Simulation summary

We ran r2SCAN meta-GGA on InScB2As4 (I-42m) (remark: doubtful: the gap is so narrow that the bands may be inverted) and found that its CBM effective mass is 0.22 m_e.